ordered Ga$_{0.75}$Al$_{0.25}$Sb$_{0.75}$As$_{0.25}$ in Amm2; DFT-r2SCAN; energy of mixing from Ga3AlSb4 and Ga3AlAs4 in the Amm2 structure 41.53 meV/atom
ordered Ga$_{0.75}$Al$_{0.25}$Sb$_{0.5}$As$_{0.5}$ in Amm2; DFT-PBEsol; energy of mixing from Ga3AlSb4 and Ga3AlAs4 in the Amm2 structure 28.77 meV/atom